Compound, Space group, Case, Theory, Result
AlNi6Co, P4/mmm, -, r2SCAN, theoretical density 8.42 g cm⁻³; energy relative to the most stable decomposition products 14 meV atom⁻¹; E_coh per atom 4.73 eV atom⁻¹; density of states at the Fermi level 0.68 per eV per atom
Ga3AuNd, I4mm, "wavelength: 300, thickness: 10", "PBEsol, from the optical spectrum", ħω_p (Drude) 4.35 eV